{"compound": "K3GeSe3", "space_group": "C2/m", "method": "DFT (PBEsol)", "V/N [Å³/atom]": 31}
{"compound": "Ca1 F10 Sr1 Ti2", "space_group": "C2", "method": "r2SCAN meta-GGA", "V/N [Å³/atom]": 16}
{"compound": "Al3 Co1", "space_group": "Cmcm", "method": "DFT (PBEsol)", "bulk modulus B [GPa]": 128}
{"compound": "As2 B1 Ga2 Sb1", "space_group": "P3m1", "method": "r2SCAN meta-GGA", "V/N [Å³/atom]": 21}